Si: the Si(001) surface with 2 F added, structure 9bbb54 by r²SCAN => energy from the start -0.49 eV